{"formula": "ScPt₂Si₂", "sg": "P4/nmm, no. 129", "case": "(100) slab, 11.6 Å film", "xc": "HSE06 hybrid DFT", "work function φ [eV]": 4.44}
{"formula": "PdAuIn₂", "sg": "Fm-3m, no. 225", "case": "(110) slab, 7.0 Å film", "xc": "r²SCAN+rVV10", "work function φ [eV]": 4.55}
{"formula": "UFe₂Si₂", "sg": "I4/mmm, no. 139", "case": "(100) slab, 3.9 Å film", "xc": "SOGGA", "work function φ [eV]": 4.30}
{"formula": "Ta3Nb2C5", "sg": "Immm", "case": "(010) surface, 8.9 Å film", "xc": "DFT-LDA", "work function φ [eV]": 3.69}
{"formula": "Ti₃TaRu₄", "sg": "P4/mmm, no. 123", "case": "(110) slab, 4.3 Å film", "xc": "DFT (PBEsol)", "remark": "doubtful", "work function φ [eV]": 4.41}
{"formula": "Ta2Ru", "sg": "I4/mmm", "case": "(001) surface, 9.7 Å film", "xc": "r²SCAN+SOC", "work function φ [eV]": 4.26}
{"formula": "trinickel boride", "sg": "Cmcm, no. 63", "case": "(100) slab, 5.4 Å film", "xc": "DFT (PBEsol)", "work function φ [eV]": 4.98}
{"formula": "Ca2Al3", "sg": "Fdd2", "case": "(100) surface, 10.1 Å film", "xc": "DFT (PBEsol)", "work function φ [eV]": 3.17}
{"formula": "GdCu", "sg": "Pm-3m", "case": "(110) surface, 7.3 Å film", "xc": "r2SCAN meta-GGA", "work function φ [eV]": 3.22}
{"formula": "Nb₂CSi", "sg": "P6₃/mmc, no. 194", "case": "(11-20) slab, 4.8 Å film", "xc": "DFT (PBEsol)", "work function φ [eV]": 4.12}
{"formula": "Ti₂Pd₃", "sg": "Cmcm, no. 63", "case": "(110) slab, 13.3 Å film", "xc": "HSE06 hybrid DFT", "work function φ [eV]": 3.95}
{"formula": "cobalt ditelluride", "sg": "C2/m, no. 12", "case": "(110) slab, 10.0 Å film", "xc": "DFT (PBEsol)", "work function φ [eV]": 4.80}
{"formula": "YRh₂Zn₄", "sg": "P4₂/mnm, no. 136", "case": "(100) slab, 14.7 Å film", "xc": "HSE06 hybrid DFT", "work function φ [eV]": 4.01}
{"formula": "La₃Bi₂Te", "sg": "Immm, no. 71", "case": "(010) slab, 9.8 Å film", "xc": "r2SCAN meta-GGA", "work function φ [eV]": 3.08}
{"formula": "SrYGa4", "sg": "I-4m2", "case": "(100) surface, 6.3 Å film", "xc": "HSE06 hybrid DFT", "work function φ [eV]": 3.65}
{"formula": "Ti4GaGeN2", "sg": "P-6m2", "case": "(11-20) surface, 4.5 Å film", "xc": "vdW-DF3-opt1", "work function φ [eV]": 3.64}
{"formula": "Hf₂TiCrN₄", "sg": "I-4m2, no. 119", "case": "(100) slab, 8.8 Å film", "xc": "HSE06 hybrid DFT", "work function φ [eV]": 2.32}
{"formula": "TaRuRhGe", "sg": "I-4m2", "case": "(100) surface, 8.0 Å film", "xc": "HSE06 hybrid DFT", "work function φ [eV]": 4.60}
{"formula": "Sb₆S₄Se₂Te₃", "case": "neutral antimony vacancy (site 5 of 6) in a sheet, 30-atom cell", "xc": "HSE06 hybrid DFT", "remark": "doubtful", "work function φ [eV]": 4.64}
{"formula": "MgTi₄O₈", "sg": "F-43m, no. 216", "case": "(001) slab, 8.4 Å film", "xc": "r2SCAN meta-GGA", "work function φ [eV]": 3.18}
{"formula": "Pt₃S₄Te₂", "sg": "C2/m, no. 12", "case": "(110) slab, 11.3 Å film", "xc": "r2SCAN meta-GGA", "work function φ [eV]": 5.10}
{"formula": "Sr₂NbO₄", "sg": "I4/mmm, no. 139", "case": "(100) slab, 6.0 Å film", "xc": "HSE06 hybrid DFT", "work function φ [eV]": 2.14}
{"formula": "Ti₈C₂N", "sg": "C2/m, no. 12", "case": "(001) slab, 4.5 Å film", "xc": "AM05", "work function φ [eV]": 3.58}
{"formula": "ordered AlP₀.₅As₀.₅", "sg": "R-3m, no. 166", "case": "(11-20) slab, 9.0 Å film", "xc": "SCAN+rVV10", "work function φ [eV]": 4.79}